Calculated properties

ordered AgBTe1.5Se0.5 (C2, #5) by DFT-PBEsol -> formation energy per atom 0.14 eV per atom
ScRu2GeP (I4mm) by DFT-HSE06 -> B_0 186 GPa
Al2BNdOs2 (P4/mmm, #123) by DFT-r2SCAN -> DOS near E_F (about ±0.2 eV) 0.990 states/eV per atom, spin polarization around the Fermi energy 65.44 %, maximum spin magnetic moment on a single atom 3.013 μ_B
FLi2O2Rh (P-3m1, #164) by DFT-r2SCAN -> lowest zone-center optical phonon frequency (negative if imaginary) 118.4 cm-1, orientationally averaged electronic relative permittivity ε_r,∞ 4.659, static refractive index n(0) averaged over directions 2.158, birefringence (n_e − n_o) -0.650